Computed values

An F atom (bonded to N; one of 3 alike) of intact adsorbed NF3 on bare AlN (10-10) substrate (1.08 nm⁻² coverage) was studied in r²SCAN on r²SCAN+rVV10 geometries (remark: at best metastable, as a reacted form is lower), where its CLS_max − CLS_min for F 1s over like atoms (initial state) equals 0.07 eV.